Calculated properties

Q: What does r2SCAN+SOC give for Tl₂PtBr₄Cl₂ (I4/mmm)?
A: The formation energy from the elements is -0.84 eV/atom.